Calculated properties

When a two-dimensional structure of indium aluminum selenide InAlSe₃ (space group No. 160) (1 layer) is calculated with HSE06+D3(BJ), the calculated band gap is 1.67 eV. We ran N12-SX on the InAl₃P₂As₂(010) surface (space group No. 8) (10.0 Å film) and found that its calculated band gap is 1.59 eV. We ran HSE on Sn₅SiN₈ (space group No. 166) and found that its calculated band gap is 1.74 eV. We ran HSE on the (10-10) surface of 2H-CuAlO2 (space group P63/mmc) (7.4 Å film) and found that its calculated band gap is 2.76 eV. When the Au-Cu compound AuCu (space group No. 221) is calculated with HSE, the calculated band gap is 0.00 eV. We ran r2SCAN+SOC on the La-Zn-In compound La₂Zn₂In (space group No. 127) and found that its calculated band gap is 0.00 eV. When the (110) surface of Mg-Sc-Ni compound Mg₃ScNi₄ (space group No. 123) (6.5 Å film) is calculated with BLYP, the calculated band gap is 0.00 eV. We ran v2-sregTM on layered perovskite Sr₂RuO₄ and found that its calculated band gap is 0.00 eV. When the Cr-Pt-Ni compound CrPtNi₃ (space group No. 12) is calculated with HISS, the calculated band gap is 0.00 eV. When the tantalum nickel arsenide TaNi₇As₂ (space group No. 139) is calculated with GGA-PBEsol, the calculated band gap is 0.00 eV. When the RbSnCl₂I(001) surface (space group No. 11) (8.2 Å film) is calculated with HSE12 (remark: doubtful: the cell's symmetry or starting geometry may have kept it from a lower structure), the calculated band gap is 3.10 eV. We ran r²SCAN on K2RbTlCd2Si2S8 (space group P222) and found that its calculated band gap is 3.25 eV. When the LuHOSe(010) surface (space group No. 11) (5.8 Å film) is calculated with HSE, the calculated band gap is 3.21 eV. When the (100) surface of strontium iridium cobalt boride SrIrCoB₂ (space group No. 119) (7.5 Å film) is calculated with DFT-LDA, the calculated band gap is 0.00 eV. We ran GGA-PBEsol on the Hf-Zr-Co-Zn compound HfZrCo₂Zn₂ (space group No. 6) and found that its calculated band gap is 0.00 eV. We ran AM05 on Sr₄SiGeO₈ (space group No. 65) and found that its calculated band gap is 3.11 eV. When the AgIn₂SbTe₂(100) surface (space group No. 36) (13.7 Å film) is calculated with HISS, the calculated band gap is 1.07 eV. When the lanthanum yttrium bismuth antimonide La₂Y₃Bi₄Sb (space group No. 44) is calculated with r²SCAN, the calculated band gap is 0.00 eV. We ran DFT-LDA on the (110) surface of platinum zinc silicide Pt₂ZnSi₂ (space group No. 12) (16.5 Å film) and found that its calculated band gap is 0.00 eV. When the (110) surface of Mg-Rh-In compound Mg₂Rh₃In (space group No. 123) (8.9 Å film) is calculated with SCAN+rVV10, the calculated band gap is 0.00 eV. When a two-dimensional structure of ZrPt₂Se₅Te (space group No. 8) (1 layer) is calculated with HSE06+D3, the calculated band gap is 1.27 eV. When Sn2PtSe6 (space group C2/m) is calculated with HSE, the calculated band gap is 1.04 eV. We ran BEEF-vdW on the tungsten nickel silicide WNiSi (space group No. 62) and found that its calculated band gap is 0.00 eV. When the (101̄0) surface of Fe-Ga-Al compound Fe₇GaAl₄ (space group No. 164) (10.5 Å film) is calculated with HSE, the calculated band gap is 0.00 eV.